r2SCAN run on ScAlSi [Pnma] finished: Sc 3d PDOS at EF (states/eV/Sc atom) = 0.48, Al 3p PDOS at EF (states/eV/Al atom) = 0.14, Si 3p PDOS at EF (states/eV/Si atom) = 0.13
r2SCAN run on Au₃In₂Bi [Cmcm] finished: Au 5d PDOS at EF (states/eV/Au atom) = 0.077, In 5s PDOS at EF (states/eV/In atom) = 0.11, In 5p PDOS at EF (states/eV/In atom) = 0.36, Bi 6s PDOS at EF (states/eV/Bi atom) = 0.033, Bi 6p PDOS at EF (states/eV/Bi atom) = 0.41
r2SCAN run on LaZr₂Zn [P4mm] finished: La 5d PDOS at EF (states/eV/La atom) = 1.36, La 4f PDOS at EF (states/eV/La atom) = 0.21, Zr 4d PDOS at EF (states/eV/Zr atom) = 1.07, Zn 3d PDOS at EF (states/eV/Zn atom) = 0.017
r2SCAN run on Ca₂Pt₃In [R3̄m] finished: Ca 3d PDOS at EF (states/eV/Ca atom) = 0.26, Pt 5d PDOS at EF (states/eV/Pt atom) = 0.25, In 5s PDOS at EF (states/eV/In atom) = 0.054, In 5p PDOS at EF (states/eV/In atom) = 0.48